- SmTiO3Cl (C2/m, No. 12): HSE06 (remark: 4f levels left out) calculated band gap 4.99 eV
- LaCo2As2(103) slab (I4/mmm, No. 139): PET-MAD, on a structure that it relaxed and DFT didn't adsorption energy of C by a learned potential, which relaxed the structure 4.12 eV, adsorption energy of CH3 by a learned potential, which relaxed the structure 0.92 eV, adsorption energy of C less that of CH3 by a learned potential, which relaxed the structure 3.19 eV